Calculated properties

AgAs₂Ba₂Ni (space group #187) by DFT (PBEsol) → heat of formation -0.7 eV/atom
GeO₄Pt (space group #109) by DFT-LDA (remark: doubtful: it includes the strain energy of another functional's geometry) → heat of formation -1.5 eV/atom
LiAg3In2Cl6 (space group C2) by DFT (PBEsol) → heat of formation -0.8 eV/atom
CoCrTa₂ (space group #225) by LAK → heat of formation 0.0 eV/atom